DFT results

The (10-1) face of double perovskite Ca2InNbO6 (O-terminated, with O, O and Ca beneath, from the bulk band edges) was studied in r2SCAN meta-GGA, where its E_vac − E_CBM equals 2.67 eV.